Simulation summary

CoAl2 intermetallic (space group P4/mmm, No. 123), Al-site Zn, 1 in 16 | r2SCAN | substitution energy: 0.40 eV